Simulation summary

| compound | system | functional | remark | log10 of the uptake rate on bare Si over that on dried SiO2 (400 °C) |
|---|---|---|---|---|
| bare Si(100), with buckled dimers (p(2×2)) versus dried amorphous SiO2, with strained, exposed Si and 1.4 free OH per nm² | initial uptake of methylsilane with no inhibitor, precursor at 10 Pa | transition-state theory on r2SCAN+rVV10 (no better than guessing on published processes) | this method missed its lab check on sticking probabilities; first steps on ideal surfaces, not a film's selectivity; one patch of a glass that a learned potential made; the slab has a lower form; this approach missed its lab check on selectivity; uptake on bare Si may be too low | 3.3 |